Task: estimate the PBEsol result for V3Co2 in C2/c.
Answer: formation energy from the elements -0.06 eV per atom

Q: What does PBEsol give for Ni2 Ti2 Zn3 in C2/m, no. 12?
A: The formation energy from the elements is -0.31 eV per atom.